First-principles data

Crystal, Space group, Case, Theory, Remark, Result
Rh2Pd3, R-3m, (0001) surface, r²SCAN, -, E_ad of H using r²SCAN -0.57 eV; E_ad of S using r²SCAN -1.557 eV; r2SCAN-calculated ΔΔE_ads(H − S) 0.98 eV
Ni5IrGa2, Pbam, (201) surface, r²SCAN, -, surface energy 1.75 J/m^2
Ca₂VO₃, P-3m1, -, HSE, -, E_f -2.81 eV/atom
Y₁₆Zr₁₅SiO₅₆, R-3m, -, HSE, -, calculated energy band gap 4.24 eV
Bi₂O₂(SO₃), Pc, -, r2SCAN+rVV10, -, magnetic moment 0.00 μB per atom
In₅As₃Se₃, Cm, -, HSE, -, calculated direct band gap 1.01 eV; D_calc 5.28 g/cc; E_hull (compound itself excluded from the hull) 15 meV/atom
Sc₂Co₂₁B₆(111) surface, Fm-3m, slab: large, "learned potential, on a structure that it relaxed and DFT didn't", -, "ΔE_O* (MLFF energy and relaxation, not DFT-relaxed) -0.78 eV"
BaSr₂PbF₈, R-3m, -, r²SCAN, -, B_0 70 GPa
TiCoNi₂(111) surface, P4/mmm, -, r²SCAN, -, surface energy 2.46 J/m^2
Mg₁₇Al₁₂(211) surface, I-43m, -, r²SCAN, -, surface energy 0.83 J/m^2
NaPt₂Se₃, P6₃mc, -, HSE, -, calculated direct band gap 1.69 eV; calculated electronic band gap E_g with SOC included 1.53 eV
Ba₂DyBiO₆, C2/m, -, HSE, 4f levels left out, calculated direct band gap 3.69 eV; calculated electronic band gap E_g with SOC included 3.69 eV
RbPd4Se2, Cmmm, (010) surface, r²SCAN, -, adsorption energy of OH calculated with the r²SCAN functional -0.96 eV; adsorption energy of OOH calculated with the r²SCAN functional 2.20 eV; ΔE_ad(OH) − ΔE_ad(OOH) from DFT with r²SCAN -3.157 eV
Sc₂SnO₅, Cmcm, -, HSE, -, calculated energy band gap 5.33 eV
Ba₃In₂O₅ClF(001) surface, I4mm, -, r²SCAN, -, surface energy 0.25 J/m^2
LaZnPO, P4/nmm, -, HSE, -, magnetic moment 0.00 μB per atom